DFT results

| Formula | Symmetry | Case | Functional | Remark | Hf-177 isotropic HFCC [MHz] | ¹⁷⁷Hf anisotropic hyperfine parameter b (A∥ = a + 2b) [MHz] |
|---|---|---|---|---|---|---|
| monoclinic HfO2 | P21/c | Al on Hf's site next to In on Hf's site, charge -1, spin 1/2, about C1 symmetry, nucleus: Hf with 7 O at 2.03 to 2.29 Å, 2.13 Å from the atom with the most spin | PBEsol on HSE06 geometries | this charge is never the stable one; the isotropic part lacks core polarization | -17.9 | 0.76 |
| zircon-type hafnium orthosilicate | - | Cu dopant on a Hf site, charge -1, spin 1, about C2v symmetry, nucleus: Hf with 8 O at 2.12 to 2.29 Å, 3.45 Å from the atom with the most spin, mean of 2 alike | r2SCAN on HSE06 geometries | hardly checked against measurements for such a metal; the isotropic part lacks core polarization | -3.91 | 0.14 |
| ordered Hf0.5Zr0.5O2 | Pc | Al dopant on a Zr site complexed with a F dopant on an O site, polar orthorhombic phase, Hf and Zr in alternate (001) planes, charge -1, spin 1/2, on the O site with 1 Hf and 2 Zr at a mean 2.11 Å, about C1 symmetry, nucleus: Hf with 7 O at 2.05 to 2.25 Å, 3.44 Å from the atom with the most spin | DD-PBE0 on HSE06 geometries | hardly checked against measurements for such a metal; the isotropic part lacks core polarization | 31.1 | -0.78 |